DFT results

## Y3ZnAl2 (P-3m1, #164)
r²SCAN results
mean interband ε″ (800–2500 nm): 16